Computed values

hafnium rhodium germanide (HfRhGe) (P-62m, hexagonal), -3% biaxial strain in the (0001) plane
functional: DFT-PBEsol
volume: 15.5 Å³/atom

NbMoN2 (Pnnm)
functional: PET-OMAD-S (machine-learned potential)
volume: 10.2 Å³/atom